Calculated properties

Within r²SCAN+D4, LuOBr (lutetium oxide bromide) (R-3m, #166) is found to have a reciprocal of the direction-averaged inverse hole effective mass of 1.846 m_0.